DFT results

With DFT-PBEsol, we obtain for TaNbNi (space group Fmmm) (remark: without LO-TO splitting) a highest zone-center phonon of 333 cm-1.
Calculations on RbKCdO$_{2}$ (space group #107) with DFT-PBEsol (remark: without LO-TO splitting) yield a highest zone-center phonon of 634 cm-1.